NiTa₂ (space group Fmmm) by DFT (r2SCAN) => density of states within about 0.4 eV of the Fermi level 0.871 states/eV per atom
CuNiSiSr (space group R3m), on the lattice of SrNiCuGa by r2SCAN-L => density of states within about 0.2 eV of the Fermi level 0.515 states/eV per atom, mean Fermi velocity 4.994 10⁵ m/s
Pt₅Rh (space group C2/m) by BLYP => energy of formation 0.00 eV per atom
InPdPtZr (space group F4̄3m) by HSE03 => density of states within about 0.2 eV of the Fermi level 0.534 states/eV per atom, mean Fermi velocity 5.063 10⁵ m/s, shear modulus (Hill average) 37.59 GPa, Young's modulus (Hill average) 104.7 GPa, elastic constant C11 185.0 GPa, elastic constant C12 151.7 GPa
ZnAlBO4 (space group I-4), +1.6% biaxial strain in the (001) plane, other dimensions held by DFT-PBEsol => lowest optical phonon at the zone centre (negative if imaginary) 170.2 cm⁻¹, mean electronic relative permittivity 3.201, long-wavelength refractive index (mean over directions) 1.789, birefringence (extraordinary less ordinary index) -0.011
CoFe₂Rh₆Zr₃ (space group C2/m) by PET-OMat-S (machine-learned potential) (remark: not the ground state) => bulk modulus 135 GPa
S₂Se₄TiZr₂ (space group C2/m), +0.75% biaxial strain in the (010) plane by GFN1-xTB (tight binding) (remark: doubtful: it relaxed to a cell whose proportions differ from the given one's by over 8%) => volume 21.4 Å³ per atom
Co4CuAgAl4 (space group Pm) by PET-OMat-S (machine-learned potential) => bulk modulus 130 GPa
CuNbSn (space group P6₃/mmc) by PET-OMAD-S (machine-learned potential) => bulk modulus 143 GPa
Ba₃Y (space group P6̄m2) by DFT (LDA) => energy of formation 0.14 eV per atom
As₂Se₃ (space group P3̄m1) by HSE06+D3 (remark: without LO-TO splitting) => top optical phonon 270 cm⁻¹
CaGe₂Si₂ (space group P6₃/mmc) by PET-OMAD-S (machine-learned potential) (remark: without LO-TO splitting) => top optical phonon 324 cm⁻¹